A phosphorus atom occupying a sulfur lattice site (P_S) (next to 1 Ca and 3 Mo) in Chevrel phase CaMo6S8 (1 out of 16) was studied in HSE06, where its density of states within about 0.4 eV of the Fermi level equals 0.343 states/eV per atom. Hf5ZrN5 (C2/m) was studied in HSE06, where its density of states within about 0.4 eV of the Fermi level equals 0.289 states/eV per atom. Within HSE06, neutral silicon on the copper site (Si_Cu) (next to 6 Cu and 6 Si) in Cu3Si2 (R-3m) (35-atom host supercell) is found to have a density of states within about 0.4 eV of the Fermi level of 0.204 states/eV per atom. Within SCAN+rVV10, a zirconium atom occupying a hafnium lattice site (Zr_Hf) in Hf2Pt9Zn (P4/mmm) (1 out of 8) is found to have a density of states within about 0.4 eV of the Fermi level of 0.455 states/eV per atom. Within HSE06, P substituting for S (site 1 of 4) in SnMoS2Se2 (P1) (1 in 12) is found to have a density of states within about 0.4 eV of the Fermi level of 0.197 states/eV per atom. Within MS-PBEl, a neutral silicon vacancy defect (Vac_Si) (site 2 of 2) in Zr2NiSi3 (Fmmm) (24-atom host supercell) is found to have a density of states within about 0.4 eV of the Fermi level of 0.432 states/eV per atom. Within r²SCAN, an iron atom occupying a molybdenum lattice site (Fe_Mo) in NbMo2Pt (P42/mmc) (1 out of 16) is found to have a density of states within about 0.4 eV of the Fermi level of 1.024 states/eV per atom, a spin polarisation near the Fermi level of -3.95 %, a net spin moment of the cell of 2.331 μB and a largest spin moment on one atom of 3.044 μB. A neutral lithium interstitial (Li_i) in Ti2WMoTe8 (Pmm2) (24-atom host supercell) was studied in r2SCAN-L, where its density of states within about 0.4 eV of the Fermi level equals 0.584 states/eV per atom.